Computed values

According to Boltzmann equation in r²SCAN+rVV10, SiTeS in P2₁/c has a Wigner coherence term as a fraction of the total lattice thermal conductivity at room temperature (r2SCAN, Boltzmann transport) of 2.99 %, a lowest principal lattice thermal conductivity at room temperature from the phonon Boltzmann equation with r2SCAN force constants of 0.78 W m⁻¹ K⁻¹ and an average relative linewidth ⟨Γ/ω⟩ at room temperature from the r2SCAN phonon Boltzmann equation of 1.29 %.
According to r2SCAN, a (100)-oriented surface of intermetallic Sc₂Cu₅Ga₃ in Cmc2₁ has a surface energy γ of 1.47 J/m2.
At the r2SCAN level, Li2ZrN2 in P-3m1 shows a static εr of 36.1.
At the r2SCAN level, indium bismuth telluride (In₅Bi₂Te) in Cm shows a plasma energy ħω_p (r2SCAN) of 5.17 eV, a r2SCAN resistivity of a square wire of width 8 nm at room temperature of 55.5 μΩ·cm, a ρph(77 K) from Ziman's formula with r2SCAN of 12.81 μΩ·cm, an electron transport lifetime τtr at room temperature (Drude model, r2SCAN) of 3.4 fs, a temperature coefficient of the phonon-limited resistivity at room temperature in r2SCAN of 0.337 % per K and a ratio of the largest to the smallest principal resistivity calculated with r2SCAN of 1.36.
At the r²SCAN+D4 level, As₈Se₃ in R3̄m shows an atomic volume of 22.8 Å³/atom.
At the a model fitted to full electron-phonon transport (PBEsol, on bands fitted to HSE06's, with spin-orbit coupling) level, CdZnSe2 in P-4m2 shows a highest direction-averaged hole power factor (PF), modeled by a fit to full matrix elements of 7.0 μW/(cm K²).
According to r²SCAN+rVV10, Sr5Bi3N in I4/mcm has a rigidity modulus of 22 GPa and an E of 54 GPa.
At the Boltzmann equation in r²SCAN+rVV10 level, Ag₂AlBS₄ in I4̄ shows a Wigner coherence term as a fraction of the total lattice thermal conductivity at room temperature (r2SCAN, Boltzmann transport) of 14.83 %, a ratio of maximum to minimum directional lattice thermal conductivity at room temperature from the Boltzmann transport equation with the r2SCAN functional of 1.15, a lowest principal lattice thermal conductivity at room temperature from the phonon Boltzmann equation with r2SCAN force constants of 1.13 W m⁻¹ K⁻¹, an average relative linewidth ⟨Γ/ω⟩ at room temperature from the r2SCAN phonon Boltzmann equation of 3.61 % and a mean phonon thermal conductivity κph at room temperature calculated using r2SCAN with van der Waals corrections of 1.2 W m⁻¹ K⁻¹.
At the HSE06 with spin-orbit coupling level, thorium titanium oxide (ThTi₂O₆) in C2/c shows a HSE06 direct–fundamental gap difference including SOC of 0.13 eV and a spin–orbit lowering of the HSE06 gap Eg of 0.04 eV.
According to r2SCAN, magnesium zirconium oxide (MgZr₂O₅) in Cmcm has an optical permittivity ε_opt of 3.72, a lowest optic-mode frequency ω_opt,min of 83 cm⁻¹, a highest zone-centre vibrational frequency including the LO shift of 807 cm⁻¹, a largest principal refractive index of 1.97 and a largest principal component of the Born dynamical charge on zirconium of 5.48 e.
According to r2SCAN, lanthanum tin oxide (La₂SnO₅) in P2₁/c has a magnetic moment of 0.00 μB per atom.
At the HSE06 level, delafossite CuGaO2 in R-3m shows a HSE06 BTE lattice thermal conductivity κL in the best-conducting direction at room temperature of 44.75 W m⁻¹ K⁻¹.